r2SCAN run on rock salt RaO, (110) surface, 22.1-Å-thick slab finished: CBM depth below vacuum = 0.9 eV